DFT results

With r²SCAN, we obtain for InAl3AsSb3 (Amm2) a hole effective mass (harmonic mean over directions) of 0.168 m0 and a median photon energy hν for optical transitions of 3.898 eV. Calculations on Hf3Zr6Ti3Fe2Se4 (P31m) (at 6 GPa) with HSE12+SOC yield a theoretical band-gap energy of 0.00 eV.